With r2SCAN, we obtain for Y2SnSe (R-3m) a formation energy per atom of -1.47 eV atom⁻¹.
With r2SCAN+rVV10, we obtain for scheelite lanthanum niobate a formation energy per atom of -3.47 eV atom⁻¹.